| formula | system | theory | H-Cl internuclear distance for the bond formed in going from reactants to products [Å] | bond order (Mayer) of the H–Cl bond formed on going from reactants to products |
|---|---|---|---|---|
| gas-phase silylation TS for IrCl(CO)3 + SiH2Cl2 → Ir(SiHCl2)(CO)3 + HCl | reaction step 1 of 2 on the singlet potential energy surface | ωB97X-D3(BJ) | 2.94 | 0.00 |